Relaxed structures from a DFT study of these cases:
- the reaction Al(hfac)2* + F* + Hhfac(g) → Al(hfac)3* + HF(g) at a top Al atom (originally bonded to 6 F) on α-AlF3(01-12) at its sixfold site
- the reaction Al(hfac)3* → Al vacancy + Al(hfac)3(g) at a top Al atom (originally bonded to 6 F) on α-AlF3(01-12) at its sixfold site
- the reaction Al* + 3 F* → Al vacancy + AlF3(g) at a top Al atom (originally bonded to 6 F) on α-AlF3(01-12) at its sixfold site
- the reaction Al* + 3 F* + 3 Hhfac(g) → Al vacancy + Al(hfac)3(g) + 3 HF(g) at a top Al atom (originally bonded to 6 F) on α-AlF3(01-12) at its sixfold site
- the vacancy left by removing a top Al atom (originally bonded to 6 F) and 3 F on α-AlF3(01-12) at its sixfold site
- the etch reaction AlF3(s) + 3 Hhfac(g) → Al(hfac)3(g) + 3 HF(g) of bulk AlF3 (R-3c)
- a top Al atom (originally bonded to 6 F) carrying 2 hfac (the surface has 2 F fewer) on α-AlF3(01-12) at its sixfold site
- a top Al atom (originally bonded to 6 F) carrying 3 hfac (the surface has 3 F fewer) on α-AlF3(01-12) at its sixfold site

They can include metastable forms and reference structures, such as a clean host or a free molecule. Learned potentials proposed many of the starting structures, and made any amorphous part.

A slab (Al48C15F159H3O6), relaxed in r2SCAN+rVV10 with the first 56 atoms held:
231
Lattice="13.872 0 0 0.5614 13.8607 0 0 0 30" pbc="T T F"
F 6.68 0.451 6
F 13.616 0.451 6.001
F 3.353 3.916 6
F 10.285 3.914 6.001
F 6.958 7.379 6.001
F 13.898 7.383 6
F 3.633 10.847 6
F 10.57 10.849 6
F 1.965 0.369 7.363
F 8.901 0.369 7.363
F 3.991 1.794 7.396
F 10.927 1.794 7.397
F 5.574 3.834 7.363
F 12.509 3.834 7.362
F 0.663 5.26 7.395
F 7.6 5.259 7.396
F 2.246 7.3 7.363
F 9.181 7.299 7.362
F 4.272 8.725 7.396
F 11.207 8.725 7.395
F 5.854 10.765 7.363
F 12.791 10.765 7.363
F 0.944 12.19 7.396
F 7.88 12.19 7.396
Al 0.153 0.141 7.579
Al 7.089 0.141 7.579
Al 3.762 3.606 7.579
Al 10.697 3.606 7.58
Al 0.434 7.072 7.579
Al 7.37 7.071 7.579
Al 4.042 10.536 7.579
Al 10.978 10.537 7.579
Al 3.605 0.18 7.966
Al 10.541 0.18 7.967
Al 0.277 3.646 7.966
Al 7.214 3.645 7.967
Al 3.886 7.111 7.966
Al 10.822 7.111 7.965
Al 0.559 10.576 7.966
Al 7.494 10.576 7.966
F 6.93 1.913 8.076
F 13.866 1.913 8.076
F 2.002 3.298 8.083
F 8.938 3.297 8.086
F 3.603 5.378 8.076
F 10.539 5.378 8.075
F 5.611 6.763 8.085
F 12.546 6.763 8.082
F 7.211 8.843 8.075
F 14.147 8.843 8.077
F 2.283 10.227 8.084
F 9.219 10.228 8.083
F 3.883 12.308 8.076
F 10.819 12.308 8.077
F 5.891 13.693 8.084
F 12.827 13.693 8.084
F 4.15 3.343 9.416
F 11.079 3.364 9.429
F 0.809 6.806 9.423
F 7.745 6.806 9.424
F 11.334 10.245 9.443
F 4.414 10.265 9.417
F 8.02 13.737 9.413
F 1.096 13.749 9.459
F 3.298 0.617 9.611
F 10.264 0.584 9.621
F 6.907 4.084 9.612
F 13.834 4.067 9.611
F 3.564 7.541 9.615
F 10.516 7.507 9.63
F 7.179 11.003 9.608
F 14.101 10.998 9.612
F 2.135 4.076 10.84
F 11.503 12.37 10.837
F 5.469 0.613 10.874
F 12.428 0.605 10.901
F 0.691 2.012 10.941
F 7.603 2.03 10.873
F 9.078 4.082 10.909
F 4.273 5.499 10.878
F 5.725 7.542 10.895
F 12.664 7.521 10.896
F 0.945 8.946 10.878
F 7.864 8.946 10.854
F 2.398 10.991 10.864
F 9.341 10.981 10.948
F 4.555 12.413 10.87
F 11.2 5.467 10.986
Al 7.227 0.277 11.138
Al 3.882 3.751 11.123
Al 0.546 7.209 11.133
Al 7.482 7.215 11.136
Al 4.145 10.681 11.124
Al 0.275 0.275 11.224
Al 10.823 3.702 11.162
Al 11.101 10.679 11.174
Al 3.757 0.29 11.331
Al 0.424 3.745 11.328
Al 7.356 3.754 11.338
Al 0.683 10.679 11.333
Al 7.608 10.678 11.332
Al 10.707 0.239 11.394
Al 4.011 7.223 11.351
Al 10.952 7.21 11.375
F 10.422 2.023 11.581
F 3.5 2.055 11.612
F 5.595 3.441 11.605
F 12.553 3.412 11.607
F 7.093 5.524 11.604
F 14.038 5.515 11.605
F 2.259 6.896 11.623
F 9.198 6.904 11.633
F 3.752 8.985 11.614
F 12.821 10.326 11.629
F 5.847 10.352 11.595
F 7.352 12.434 11.589
F 14.329 12.419 11.638
F 2.58 13.805 11.621
F 9.48 13.787 11.564
F 10.714 8.973 11.653
F 3.557 4.245 12.85
F 6.966 0.747 12.877
F 7.181 7.678 12.88
F 14.108 7.701 12.879
F 3.81 11.146 12.873
F 4.211 0.006 13.038
F 0.04 0.663 13.006
F 0.861 3.519 13.034
F 10.553 4.033 12.953
F 7.915 10.317 13.036
F 10.859 11.142 12.962
F 11.629 13.795 13.009
F 7.738 3.526 13.05
F 4.366 6.975 13.089
F 11.344 6.967 13.119
F 1.08 10.394 13.071
F 8.006 12.479 14.202
F 2.202 0.676 14.305
F 4.32 2.189 14.336
F 12.681 4.12 14.349
F 0.954 5.648 14.333
F 5.722 4.204 14.382
Al 7.306 0.384 14.546
Al 3.999 3.916 14.482
F 7.887 5.636 14.456
Al 0.633 7.368 14.52
Al 7.586 7.366 14.528
F 2.366 7.613 14.532
F 9.333 7.601 14.462
F 4.455 9.101 14.456
Al 4.202 10.846 14.522
F 5.936 11.007 14.464
F 12.928 11.115 14.456
F 1.18 12.508 14.459
Al 10.939 3.857 14.627
F 11.51 9.068 14.582
Al 11.193 10.802 14.634
Al 0.496 0.418 14.737
Al 3.921 0.445 14.824
Al 0.583 3.917 14.817
Al 0.797 10.811 14.85
Al 7.716 10.809 14.824
Al 7.471 3.861 14.878
Al 4.156 7.338 14.934
Al 11.087 7.3 14.948
F 9.49 10.449 14.93
F 7.072 2.108 15.001
F 5.672 0.078 15.125
F 8.89 0.405 15.051
F 0.288 2.164 15.06
F 9.257 3.541 15.064
F 2.384 3.577 15.077
F 3.829 5.549 15.129
F 10.795 5.503 15.146
F 5.951 7.037 15.079
F 12.911 7.016 15.146
F 0.468 9.043 15.108
F 4.105 12.505 15.1
F 12.627 0.212 15.224
F 7.423 9.005 15.16
F 2.575 10.544 15.151
F 11.329 2.309 15.341
O 11.092 11.963 16.06
F 3.636 0.951 16.406
F 0.333 4.385 16.416
F 7.562 11.307 16.422
O 0.979 0.119 16.545
Al 11.819 1.009 16.548
F 7.184 4.229 16.483
F 3.943 7.71 16.544
F 10.77 7.533 16.564
O 14.28 11.207 16.608
O 10.153 1.022 17.162
C 10.49 11.823 17.176
F 11.61 9.786 17.305
O 12.75 2.224 17.418
C 1.44 0.613 17.601
F 2.211 9.424 17.619
F 9.452 9.694 17.593
O 12.905 13.465 17.625
F 7.1 1.061 17.67
F 3.388 12.523 17.718
C 9.312 0.313 17.768
F 14.121 8.515 17.769
C 10.536 10.415 17.816
C 14.246 10.877 17.825
C 9.837 12.791 17.917
C 13.774 2.507 18.113
C 1.084 1.804 18.248
C 1.021 9.528 18.201
C 2.966 13.572 18.417
C 8.191 1.117 18.456
F 8.534 2.381 18.628
F 12.595 4.499 18.655
H 9.202 12.417 18.709
C 13.079 12.863 18.71
F 3.442 0.367 18.92
C 13.68 11.617 18.859
H 1.748 2.138 19.033
C 13.562 3.694 19.069
F 10.709 10.509 19.141
F 0.807 4.398 19.249
F 1.177 9.39 19.519
F 2.262 13.085 19.472
F 7.871 0.587 19.643
F 11.388 0.821 19.746
H 13.752 11.216 19.858
C 12.619 13.556 20.014
F 13.197 3.194 20.273
F 11.82 12.751 20.724
F 13.114 0.008 20.771

A slab (Al48C15F159H3O6), relaxed in r2SCAN+rVV10 with the first 56 atoms held:
231
Lattice="13.872 0 0 0.5614 13.8607 0 0 0 30" pbc="T T F"
F 6.68 0.451 6
F 13.616 0.451 6.001
F 3.353 3.916 6
F 10.285 3.914 6.001
F 6.958 7.379 6.001
F 13.898 7.383 6
F 3.633 10.847 6
F 10.57 10.849 6
F 1.965 0.369 7.363
F 8.901 0.369 7.363
F 3.991 1.794 7.396
F 10.927 1.794 7.397
F 5.574 3.834 7.363
F 12.509 3.834 7.362
F 0.663 5.26 7.395
F 7.6 5.259 7.396
F 2.246 7.3 7.363
F 9.181 7.299 7.362
F 4.272 8.725 7.396
F 11.207 8.725 7.395
F 5.854 10.765 7.363
F 12.791 10.765 7.363
F 0.944 12.19 7.396
F 7.88 12.19 7.396
Al 0.153 0.141 7.579
Al 7.089 0.141 7.579
Al 3.762 3.606 7.579
Al 10.697 3.606 7.58
Al 0.434 7.072 7.579
Al 7.37 7.071 7.579
Al 4.042 10.536 7.579
Al 10.978 10.537 7.579
Al 3.605 0.18 7.966
Al 10.541 0.18 7.967
Al 0.277 3.646 7.966
Al 7.214 3.645 7.967
Al 3.886 7.111 7.966
Al 10.822 7.111 7.965
Al 0.559 10.576 7.966
Al 7.494 10.576 7.966
F 6.93 1.913 8.076
F 13.866 1.913 8.076
F 2.002 3.298 8.083
F 8.938 3.297 8.086
F 3.603 5.378 8.076
F 10.539 5.378 8.075
F 5.611 6.763 8.085
F 12.546 6.763 8.082
F 7.211 8.843 8.075
F 14.147 8.843 8.077
F 2.283 10.227 8.084
F 9.219 10.228 8.083
F 3.883 12.308 8.076
F 10.819 12.308 8.077
F 5.891 13.693 8.084
F 12.827 13.693 8.084
F 4.151 3.348 9.416
F 11.066 3.363 9.442
F 0.816 6.812 9.419
F 7.745 6.809 9.426
F 4.421 10.271 9.419
F 1.12 13.729 9.409
F 8.009 13.743 9.432
F 11.332 10.242 9.453
F 3.288 0.618 9.61
F 10.233 0.569 9.62
F 6.92 4.076 9.619
F 13.822 4.096 9.598
F 3.568 7.543 9.616
F 10.516 7.498 9.632
F 7.2 10.995 9.618
F 14.102 11.009 9.607
F 12.415 0.606 10.788
F 2.136 4.095 10.823
F 11.495 12.36 10.844
F 5.448 0.605 10.889
F 0.687 2.029 10.867
F 7.596 2.024 10.898
F 4.275 5.505 10.885
F 5.729 7.545 10.897
F 12.666 7.516 10.885
F 7.876 8.947 10.882
F 0.955 8.959 10.87
F 2.407 11.005 10.862
F 4.541 12.424 10.881
F 9.078 4.071 10.952
F 11.198 5.446 10.99
F 9.355 10.972 10.978
Al 0.253 0.29 11.116
Al 3.88 3.76 11.124
Al 0.549 7.221 11.125
Al 7.486 7.211 11.138
Al 4.157 10.687 11.126
Al 7.219 0.276 11.171
Al 10.823 3.688 11.192
Al 11.112 10.666 11.197
Al 3.735 0.303 11.34
Al 0.424 3.762 11.3
Al 0.692 10.697 11.321
Al 10.706 0.229 11.392
Al 7.352 3.746 11.356
Al 4.015 7.229 11.353
Al 10.957 7.189 11.372
Al 7.623 10.68 11.356
F 10.435 2.006 11.587
F 3.48 2.07 11.607
F 5.588 3.442 11.607
F 12.563 3.404 11.6
F 7.092 5.52 11.608
F 14.038 5.527 11.596
F 2.26 6.907 11.624
F 9.202 6.894 11.632
F 3.757 8.991 11.614
F 12.839 10.324 11.627
F 5.861 10.353 11.603
F 7.358 12.429 11.611
F 14.323 12.447 11.603
F 2.537 13.838 11.607
F 9.483 13.79 11.602
F 10.73 8.951 11.666
F 6.879 0.722 12.889
F 13.813 0.738 12.876
F 3.556 4.242 12.858
F 7.186 7.678 12.879
F 14.107 7.726 12.863
F 3.846 11.148 12.873
F 0.878 3.532 12.995
F 10.565 3.983 13.01
F 10.904 11.116 12.996
F 11.774 13.792 12.971
F 4.076 0.037 13.066
F 7.713 3.509 13.074
F 11.361 6.871 13.104
F 4.363 6.978 13.094
F 7.948 10.376 13.077
F 1.101 10.459 13.055
F 12.67 4.104 14.268
F 0.956 5.681 14.29
F 2.11 0.662 14.435
F 4.223 2.196 14.449
F 5.697 4.206 14.406
F 7.894 5.62 14.427
F 9.363 7.55 14.431
F 11.565 8.992 14.383
F 4.508 9.098 14.44
F 12.974 11.179 14.43
F 8.074 12.522 14.401
Al 0.381 0.502 14.515
Al 3.974 3.936 14.505
Al 7.608 7.349 14.518
Al 0.641 7.404 14.503
F 2.37 7.65 14.549
Al 4.243 10.835 14.519
F 5.976 11.029 14.502
F 1.173 12.593 14.492
Al 7.302 0.446 14.578
F 8.95 0.71 14.569
Al 10.957 3.829 14.71
Al 11.282 10.681 14.66
Al 0.557 3.964 14.77
Al 0.826 10.845 14.841
Al 3.871 0.424 14.9
Al 7.467 3.861 14.892
Al 11.118 7.278 14.91
Al 4.176 7.353 14.938
Al 7.76 10.814 14.89
F 5.609 0.078 15.02
F 0.299 2.198 14.971
F 9.563 10.548 14.992
F 6.976 2.145 15.063
F 9.267 3.519 15.087
F 2.334 3.658 15.073
F 3.822 5.577 15.143
F 5.971 7.039 15.08
F 12.937 7.008 15.149
F 7.496 8.988 15.137
F 0.421 9.086 15.053
F 2.589 10.506 15.076
F 4.072 12.465 15.128
F 10.838 5.494 15.24
F 12.838 0.301 15.515
F 11.471 2.501 15.758
F 0.2 4.429 16.355
O 11.555 10.985 16.425
O 10.495 0.033 16.538
F 3.578 0.777 16.506
F 7.213 4.301 16.486
F 3.969 7.748 16.544
F 10.824 7.75 16.484
F 7.563 11.136 16.523
O 0.613 11.243 16.625
F 7.345 0.132 16.74
Al 11.965 1.049 16.943
F 8.621 1.798 17.294
C 10.128 13.451 17.259
F 1.491 8.717 17.385
O 13.544 1.874 17.49
C 10.89 11.126 17.493
C 8.393 0.539 17.571
F 2.115 2.886 17.694
F 3.073 10.176 17.736
C 0.866 10.961 17.833
C 10.049 12.18 17.818
O 13.134 13.397 17.889
C 1.84 9.792 18.098
O 11.049 1.897 18.292
C 13.678 2.862 18.263
F 12.105 9.257 18.313
C 1.25 3.218 18.638
F 9.947 9.259 18.608
C 11.039 10.013 18.553
H 9.333 12.019 18.612
F 7.943 0.418 18.808
F 9.387 4.171 18.824
C 11.384 2.959 18.911
C 12.641 3.525 18.924
F 1.384 4.512 18.932
C 13.478 12.782 18.919
C 14.257 11.624 18.954
F 1.879 9.437 19.381
H 12.846 4.402 19.516
F 1.554 2.511 19.749
C 10.233 3.599 19.688
F 11.207 10.579 19.769
H 0.637 11.219 19.919
F 11.673 13.537 20.244
C 13.003 13.386 20.256
F 12.992 0.742 20.409
F 9.565 2.671 20.38
F 10.661 4.536 20.541
F 13.332 12.644 21.312

A slab (Al48C15F159H3O6), relaxed in r2SCAN+rVV10 with the first 56 atoms held:
231
Lattice="13.872 0 0 0.5614 13.8607 0 0 0 30" pbc="T T F"
F 6.68 0.451 6
F 13.616 0.451 6.001
F 3.353 3.916 6
F 10.285 3.914 6.001
F 6.958 7.379 6.001
F 13.898 7.383 6
F 3.633 10.847 6
F 10.57 10.849 6
F 1.965 0.369 7.363
F 8.901 0.369 7.363
F 3.991 1.794 7.396
F 10.927 1.794 7.397
F 5.574 3.834 7.363
F 12.509 3.834 7.362
F 0.663 5.26 7.395
F 7.6 5.259 7.396
F 2.246 7.3 7.363
F 9.181 7.299 7.362
F 4.272 8.725 7.396
F 11.207 8.725 7.395
F 5.854 10.765 7.363
F 12.791 10.765 7.363
F 0.944 12.19 7.396
F 7.88 12.19 7.396
Al 0.153 0.141 7.579
Al 7.089 0.141 7.579
Al 3.762 3.606 7.579
Al 10.697 3.606 7.58
Al 0.434 7.072 7.579
Al 7.37 7.071 7.579
Al 4.042 10.536 7.579
Al 10.978 10.537 7.579
Al 3.605 0.18 7.966
Al 10.541 0.18 7.967
Al 0.277 3.646 7.966
Al 7.214 3.645 7.967
Al 3.886 7.111 7.966
Al 10.822 7.111 7.965
Al 0.559 10.576 7.966
Al 7.494 10.576 7.966
F 6.93 1.913 8.076
F 13.866 1.913 8.076
F 2.002 3.298 8.083
F 8.938 3.297 8.086
F 3.603 5.378 8.076
F 10.539 5.378 8.075
F 5.611 6.763 8.085
F 12.546 6.763 8.082
F 7.211 8.843 8.075
F 14.147 8.843 8.077
F 2.283 10.227 8.084
F 9.219 10.228 8.083
F 3.883 12.308 8.076
F 10.819 12.308 8.077
F 5.891 13.693 8.084
F 12.827 13.693 8.084
F 4.148 3.341 9.418
F 0.815 6.795 9.414
F 7.744 6.806 9.424
F 4.425 10.261 9.412
F 11.34 10.251 9.421
F 8.005 13.743 9.424
F 11.053 3.39 9.477
F 1.097 13.752 9.451
F 3.31 0.621 9.612
F 10.252 0.594 9.618
F 6.933 4.078 9.619
F 13.855 4.051 9.621
F 3.562 7.54 9.612
F 10.502 7.493 9.623
F 7.165 11.012 9.607
F 14.098 11.003 9.604
F 2.405 10.985 10.836
F 11.502 12.384 10.812
F 5.473 0.62 10.918
F 12.42 0.601 10.897
F 7.595 2.022 10.923
F 2.138 4.071 10.876
F 4.274 5.492 10.88
F 5.723 7.537 10.873
F 12.666 7.524 10.865
F 0.941 8.934 10.854
F 7.863 8.956 10.87
F 9.325 11.002 10.892
F 4.566 12.412 10.863
F 0.711 2.008 10.958
F 9.085 4.087 11.009
F 11.198 5.47 11.043
Al 3.882 3.746 11.125
Al 0.542 7.2 11.123
Al 7.479 7.219 11.132
Al 4.148 10.677 11.115
Al 11.093 10.69 11.144
Al 0.269 0.269 11.207
Al 7.223 0.272 11.152
Al 3.747 0.283 11.331
Al 10.84 3.706 11.263
Al 7.357 3.759 11.343
Al 4.011 7.22 11.342
Al 0.684 10.667 11.314
Al 7.611 10.688 11.328
Al 10.7 0.245 11.387
Al 0.427 3.739 11.362
Al 10.95 7.226 11.36
F 3.502 2.049 11.62
F 10.409 2.017 11.603
F 5.597 3.438 11.6
F 12.575 3.386 11.618
F 7.085 5.525 11.616
F 14.037 5.51 11.601
F 2.263 6.889 11.612
F 9.188 6.914 11.632
F 3.76 8.98 11.61
F 10.688 8.991 11.592
F 12.815 10.329 11.605
F 5.856 10.352 11.6
F 7.342 12.442 11.62
F 14.333 12.409 11.622
F 2.577 13.791 11.609
F 9.466 13.782 11.562
F 3.581 4.223 12.863
F 7.143 7.688 12.869
F 14.12 7.653 12.872
F 3.82 11.141 12.856
F 10.791 11.152 12.889
F 4.189 0.003 13.042
F 6.983 0.698 12.963
F 13.888 0.664 12.967
F 1.134 10.336 13.015
F 11.553 13.786 13.014
F 7.695 3.502 13.067
F 0.816 3.563 13.098
F 10.692 3.986 13.08
F 4.385 6.968 13.077
F 11.368 7.073 13.075
F 7.946 10.406 13.054
F 2.164 0.705 14.246
F 12.974 11.078 14.293
F 1.231 12.471 14.333
F 8.273 12.579 14.349
F 4.332 2.151 14.386
F 5.738 4.112 14.41
F 9.295 7.689 14.383
F 4.523 9.107 14.443
F 5.974 11.096 14.421
Al 3.999 3.892 14.495
F 0.98 5.639 14.513
F 7.878 5.653 14.478
Al 0.632 7.356 14.524
Al 7.574 7.393 14.51
F 2.382 7.611 14.47
F 11.531 9.145 14.494
Al 4.227 10.839 14.5
Al 7.148 0.315 14.647
F 12.719 4.23 14.62
Al 11.194 10.886 14.559
Al 0.469 0.37 14.675
Al 3.813 0.427 14.822
Al 7.501 3.887 14.841
Al 0.806 10.794 14.774
Al 0.594 3.885 14.943
Al 10.981 3.92 14.877
Al 4.153 7.34 14.91
Al 11.072 7.416 14.886
Al 7.767 10.785 14.864
F 11.401 2.179 15.042
F 9.237 3.538 15.01
F 10.672 5.669 14.972
F 9.505 10.422 14.978
F 5.553 0.024 15.141
F 12.64 0.104 15.125
F 7.35 1.979 15.055
F 0.281 2.113 15.066
F 2.407 3.53 15.091
F 3.858 5.533 15.117
F 5.95 7.028 15.08
F 12.885 7.049 15.118
F 0.486 9.03 15.073
F 7.372 9.021 15.146
F 2.593 10.508 15.118
F 4.048 12.496 15.062
F 11.14 12.151 15.648
F 3.555 0.875 16.426
Al 11.759 0.956 16.364
F 7.481 11.29 16.43
O 1.52 13.804 16.435
F 7.156 4.139 16.462
F 3.918 7.719 16.515
F 10.753 7.783 16.484
O 14.222 11.186 16.512
F 8.326 13.844 16.479
F 0.489 4.215 16.593
O 10.04 1.038 16.784
O 10.92 4.022 16.804
C 9.151 1.663 17.445
O 12.741 2.044 17.374
F 1.819 9.166 17.495
F 3.276 12.183 17.542
O 12.676 13.386 17.473
C 1.356 0.297 17.564
F 13.67 8.384 17.62
C 7.934 0.769 17.684
C 10.081 3.957 17.718
C 13.93 10.738 17.656
F 6.798 1.387 17.881
C 9.156 2.918 17.991
C 0.624 9.356 18.049
C 13.721 2.179 18.17
F 8.812 5.857 18.244
C 0.988 1.415 18.313
C 2.814 13.15 18.326
F 10.952 6.026 18.526
C 12.607 12.652 18.479
H 8.323 3.182 18.627
C 9.928 5.207 18.62
C 13.156 11.379 18.615
F 8.695 13.725 18.613
F 12.682 4.189 18.922
F 3.83 13.735 18.953
H 1.602 1.635 19.175
C 13.522 3.229 19.276
F 2.042 12.56 19.272
F 0.749 9.228 19.373
F 10.869 0.582 19.514
H 13.028 10.883 19.566
F 0.801 3.783 19.654
C 11.914 13.215 19.739
F 9.774 4.843 19.905
F 10.905 12.429 20.129
F 12.995 2.599 20.353
F 12.792 13.297 20.747
